First-principles data

DFT-PBEsol run on Mg2NiO3 (space group P-3m1) finished: average volume per atom = 9 Å³ per atom
DFT-r2SCAN run on MnFe2Co8Ni(010) surface (space group Cmm2), film thickness 5.2 Å finished: average DOS within approximately ±0.2 eV of the Fermi level = 0.768 states/eV per atom, electron spin polarization in an energy window around EF = -66.70 %, largest local magnetic moment (spin contribution) = 3.373 μB
DFT (LDA) run on ordered MoS0.5Te1.5 (space group P-6m2), neutral missing molybdenum atom (site 2 of 3), vs. pure elements, 36 atoms/cell (remark: doubtful: it includes the strain energy of another functional's geometry) finished: ΔEf = 3.2 eV
BLYP run on Mg2La3Cd (space group Amm2) (remark: doubtful: it includes the strain energy of another functional's geometry) finished: mixing energy relative to MgLa2 and MgCd2 in the I4/mmm structure = -55.91 meV per atom
DFT-HSE06 run on ordered ZnS0.8Te0.2(100) surface (space group I-4), film thickness 8.7 Å finished: surface energy γ = 0.9 J m-2
r2SCAN+SOC run on Nb2Ge (space group I4/mcm), neutral nitrogen interstitial defect, Nb-rich environment, 24 atoms per supercell (remark: doubtful: it includes the strain energy of another functional's geometry) finished: ΔEf = -0.8 eV
DFT-r2SCAN run on Ag5Se (space group P-62m), phosphorus atom occupying a selenium lattice site, 1 of 6 replaced finished: a = 5.106 angstrom, c = 4.750 angstrom, average distance from the dopant site to its 12 nearest neighbors = 2.897 angstrom, change in average atomic volume = -1.081 %
N12 run on ordered In0.5Al0.5P(110) surface (space group I-42d), film thickness 6.0 Å finished: surface energy γ = 0.8 J m-2
DFT-HSE06 run on LaPdAuSn2 (space group P-1), neutral antisite lanthanum on the palladium sublattice, 30-atom simulation cell finished: average DOS within approximately ±0.4 eV of the Fermi level = 0.358 states/eV per atom
DFT-HSE06 run on ordered W0.5Mo2.5Al (space group P-4m2), neutral antisite molybdenum on the aluminum sublattice, 32-atom simulation cell finished: average DOS within approximately ±0.4 eV of the Fermi level = 0.415 states/eV per atom
DFT-r2SCAN run on MnPt5Ni6 (space group Cmmm) (remark: doubtful) finished: GH = 90.51 GPa, Hill Young's modulus EH = 238.2 GPa, isotropic Poisson ratio (VRH) = 0.316, isotropic aggregate VP = 4.780 km/s, polycrystalline shear wave velocity = 2.479 km/s, Debye temperature from elastic constants = 351.4 K
MACE-MPA-0 (machine-learned potential) run on Ti5As2S (space group Pbam), oxygen atom occupying a sulfur lattice site, 1 of 4 replaced finished: substitution energy = -2.0 eV
HISS run on In5Ga3Se8 (space group Pm), neutral Ga vacancy (site 1 of 3), 32-atom cell finished: calculated E_LUMO − E_HOMO = 0.000 eV
DFT-r2SCAN run on SrCa4Mg(101) surface (space group P4/mmm), film thickness 11.6 Å finished: average DOS within approximately ±0.2 eV of the Fermi level = 1.137 states/eV per atom
DFT-PBEsol run on Ti2In5 (space group P4/mbm), silver atom occupying a titanium lattice site, 1 of 8 replaced finished: substitution energy = 1.2 eV
DFT (LDA) run on Sr2RuRhSi2 (space group P-4m2) finished: average DOS within approximately ±0.4 eV of the Fermi level = 0.509 states/eV per atom
mBEEF run on SrGeS3 (space group Pm-3m) finished: average volume per atom = 22 Å³ per atom
DFT-r2SCAN run on Cs3CdCl5 (space group I4/mcm), neutral native cesium interstitial, 36-atom simulation cell finished: total spin magnetic moment of the cell = 1 μB, largest local magnetic moment (spin contribution) = 0.291 μB
SevenNet-l3i5 (machine-learned potential) run on Hg3Zn2Te5 (space group C2), (100) surface, 20.0 Å film finished: surface energy γ = 0.3 J m-2
BEEF-vdW run on Ca2PtGe2 (space group C2/m), neutral antisite germanium on the platinum sublattice, vs. pure elements, 30 atoms/cell (remark: doubtful: it includes the strain energy of another functional's geometry) finished: ΔEf = 1.6 eV
DFT-HSE06 run on rutile SnO2 (space group P42/mnm), Ni substituting for Sn, 1 in 8 (remark: doubtful) finished: calculated widest DOS gap near the Fermi level EF = 1.584 eV [experiment: undoped SnO2 (tetragonal, P42/mnm): band gap = 3.6 eV]
TASK run on ordered Mg0.75Zn0.25O (space group C2/m), lithium atom occupying a magnesium lattice site (site 3 of 3), 1 of 12 replaced finished: total spin magnetic moment of the cell = 0.997 μB, largest local magnetic moment (spin contribution) = 0.186 μB
DFT-r2SCAN run on In8Te3Se3S2 (space group Pm), neutral S-on-In antisite (site 8 of 8), 32-atom cell finished: calculated widest DOS gap near the Fermi level EF = 0.380 eV, calculated E_LUMO − E_HOMO = 0.146 eV
DFT-PBEsol run on Sc5RhIn4 (space group P4/mmm) finished: average volume per atom = 21 Å³ per atom